| formula | symmetry | method | result |
|---|---|---|---|
| orthorhombic Ga$_3$Mg$_5$Ba | Cmcm | r²SCAN | mean Ba Bader volume 31.4 Å3; mean Mg Bader volume 8.8 Å3; mean Ga Bader volume 48.0 Å3 |
| HfCoSi | Pnma | r²SCAN | mean Hf Bader volume 13.2 Å3; mean Co Bader volume 13.7 Å3; mean Si Bader volume 16.2 Å3 |
| Li3MnRhO6 | C2 | r2SCAN+U | mean Li Bader volume 3.0 Å3; mean Mn Bader volume 6.5 Å3; mean Rh Bader volume 10.2 Å3; mean O Bader volume 13.1 Å3 |
| monoclinic AuPtY$_2$ | P2$_1$/m | r²SCAN | mean Y Bader volume 15.6 Å3; mean Pt Bader volume 30.8 Å3; mean Au Bader volume 29.9 Å3 |
| CaTiF6 | R-3 | r²SCAN | mean Ca Bader volume 12.0 Å3; mean Ti Bader volume 6.5 Å3; mean F Bader volume 16.9 Å3 |
| trigonal CdMg$_2$K$_3$Cl$_9$ | P$\bar{3}$m1 | r2SCAN+rVV10 | mean K Bader volume 22.9 Å3; mean Mg Bader volume 5.3 Å3; mean Cd Bader volume 14.8 Å3; mean Cl Bader volume 31.5 Å3 |
| orthorhombic CdCu$_2$GeSe$_2$S$_2$ | Fmm2 | r²SCAN | mean Cu Bader volume 14.6 Å3; mean Cd Bader volume 20.4 Å3; mean Ge Bader volume 15.0 Å3; mean Se Bader volume 28.4 Å3; mean S Bader volume 24.8 Å3 |
| monoclinic RuTl$_3$Br$_6$ | P2$_1$/c | r2SCAN+rVV10 | mean Tl Bader volume 30.7 Å3; mean Ru Bader volume 14.8 Å3; mean Br Bader volume 33.9 Å3 |